Calculations on W₄Ir₅Zn [No. 123] with HSE06 yield an electronic DOS in a window of about ±0.2 eV centered on the Fermi energy of 0.333 states/eV per atom.
With HSE06, we obtain for ordered Ta₀.₅Nb₀.₅W [No. 123] a calculated energy gap of 0.00 eV.
Calculations on Pt₃SSe₃Te₂ [No. 8] with PET-OMAD-S (machine-learned potential) yield a modulus of rigidity (Hill average) of 28.45 GPa, an aggregate Young's modulus Y (VRH) of 73.46 GPa, a Voigt-Reuss-Hill Poisson ratio ν_VRH of 0.291, a longitudinal wave speed c_L in a polycrystal of 3.157 km s⁻¹, a transverse sound velocity v_t of the polycrystalline aggregate of 1.714 km s⁻¹ and an elastic Debye temperature θ_D of 205.9 K.
With r2SCAN+rVV10, we obtain for a Pd_Sn center in 1T-tin(IV) selenide [No. 164] (1 of 9 replaced) a cell length a of 3.809 Å, a lattice parameter c of 6.202 Å, a mean dopant–neighbour distance over the 6 closest atoms of 2.543 Å and a relative variation of the volume per atom of -1.565 %.